First-principles data

According to RPBE//rev-vdW-DF2, the elementary step *Al(acac)Cl2 → *AlCl2 + *acac on NiAl(110) (Al/Ni-terminated) (acac: acetylacetonate) (remark: this method puts whole depositions too far uphill) has a reaction energy at infinite separation of the adsorbed species of 0.41 eV.

According to optB88-vdW//rev-vdW-DF2, the reaction Al(N(CH3)2)F* → AlF* + N(CH3)2* on Al-terminated γ-TiAl(110) (remark: this method puts whole depositions too far uphill) has a reaction energy at infinite separation of the adsorbed species of 0.43 eV.